| Formula | Symmetry | Case | Functional | Result |
|---|---|---|---|---|
| Hg₆ZnS₇ | I4̄m2, tetragonal | at 2 GPa | DFT-LDA | cell volume per atom 23.2 Å^3/atom |
| NaMn6TlO12 | P2 | - | PBE+U | E_form -1.84 eV/atom |